Simulation summary

Within DFT-PBEsol, wurtzite-derived ZnSiN2 (+3.6% shear strain between [100] and [010]) is found to have a median energy of the optical transitions of 8.508 eV, an energy relative to the unstrained cell of 5.175 meV/atom and a shear stress of 4.478 GPa.

Within DFT-r2SCAN, Ag2CaSiS4 (Pmn2_1, no. 31) (+3% biaxial strain in the (001) plane, other dimensions held) is found to have a median energy of the optical transitions of 6.229 eV, an energy relative to the unstrained cell of 15.02 meV/atom and a mean in-plane stress, positive in tension of 3.337 GPa.

Within DFT-r2SCAN, BeCaO2 (I-42d, no. 122) (+1.5% biaxial strain in the (001) plane, other dimensions held) is found to have a median energy of the optical transitions of 9.905 eV, an energy relative to the unstrained cell of 5.229 meV/atom and a mean in-plane stress, positive in tension of 5.747 GPa.

Cu2AlBS4 (Aem2, no. 39) was studied in DFT-HSE06, where its median energy of the optical transitions equals 7.365 eV and its energy relative to the I-4 order equals 48.34 meV/atom.

Within rev-vdW-DF2, downeyite (SeO2) (-3.6% uniaxial strain along [100]) is found to have a median energy of the optical transitions of 6.201 eV, an energy relative to the unstrained cell of 1.539 meV/atom and a uniaxial stress, positive in tension of -0.739 GPa.

Mg4ZnHgAs4 (P3m1) was studied in DFT-r2SCAN, where its median energy of the optical transitions equals 3.523 eV.

Within DFT-r2SCAN, BeMg2SeTe2 (Imm2, no. 44) (+2.4% biaxial strain in the (010) plane, other dimensions held) is found to have a median energy of the optical transitions of 5.688 eV, an energy relative to the unstrained cell of 9.755 meV/atom and a mean in-plane stress, positive in tension of 2.289 GPa.

Sr3MoO6 (C2/m, no. 12) was studied in DFT-PBEsol, where its median energy of the optical transitions equals 7.267 eV.

Within MN15-L, HfPtS3Te (P3m1, no. 156) (+4.5% uniaxial strain along [0001]) is found to have a median energy of the optical transitions of 3.264 eV.

Within B1WC, NaCd2InS4 (Pmm2, no. 25) is found to have a median energy of the optical transitions of 6.518 eV.

Within DFT-r2SCAN, Li2BaSiO4 (I-42m) (+2% biaxial strain in the (100) plane) is found to have a median energy of the optical transitions of 11.40 eV, an energy relative to the unstrained cell of 3.433 meV/atom and a mean in-plane stress, positive in tension of 2.467 GPa.

Rb2TeO2F4 (I4/m) (-2.25% uniaxial strain along [100]) was studied in DFT-r2SCAN, where its median energy of the optical transitions equals 12.84 eV.

Within mTASK, Na2CdBr4 (Cmmm) (-2.25% uniaxial strain along [001]) is found to have a median energy of the optical transitions of 11.85 eV.

Within DFT-r2SCAN, β-AgGaO2 (+1% biaxial strain in the (100) plane) is found to have a median energy of the optical transitions of 6.657 eV, an energy relative to the unstrained cell of 1.077 meV/atom and a mean in-plane stress, positive in tension of 1.395 GPa.

Within DFT-PBEsol, Rb3IrH6 (Fm-3m) (at 3 GPa) is found to have a median energy of the optical transitions of 7.204 eV.

double perovskite Ba2MgMoO6 was studied in DFT-r2SCAN, where its median energy of the optical transitions equals 8.047 eV.

Within TASK, SiSe2 (Ibam) is found to have a median energy of the optical transitions of 8.032 eV.

InAl5As4P2 (P3m1, no. 156) (at 4 GPa) was studied in DFT-PBEsol, where its median energy of the optical transitions equals 4.414 eV.

Within rev-vdW-DF2, rhombohedral S (R-3) is found to have a median energy of the optical transitions of 4.801 eV.

Within GAM, CsMg3ZnPAs2 (Pmm2, no. 25) (-1.5% biaxial strain in the (010) plane, other dimensions held) is found to have a median energy of the optical transitions of 3.888 eV, an energy relative to the unstrained cell of 3.091 meV/atom and a mean in-plane stress, positive in tension of -1.180 GPa.

MoS2 (P-6m2, no. 187) was studied in HLE16, where its median energy of the optical transitions equals 3.662 eV.

La3Cu3Sb4 (I-43d, no. 220) was studied in DFT-PBEsol, where its median energy of the optical transitions equals 2.087 eV.

SrCaSn2O6 (P4/mmm, no. 123) was studied in DFT-r2SCAN, where its median energy of the optical transitions equals 9.306 eV.

Within optPBE-vdW, PdGeS (Pca2_1, no. 29) (-0.75% biaxial strain in the (010) plane) is found to have a median energy of the optical transitions of 1.900 eV, an energy relative to the unstrained cell of 1.546 meV/atom and a mean in-plane stress, positive in tension of -1.765 GPa.